{"compound": "GdVO₄", "space_group": "I4₁/amd, #141", "system": "ion: H, by: interstitial, directions: 1", "method": "a search for hops corrected in HSE06 (with a learned potential, which alone relaxed some or all structures)", "migration barrier for interstitial H along the easiest path, by HSE06 [eV]": 0.358}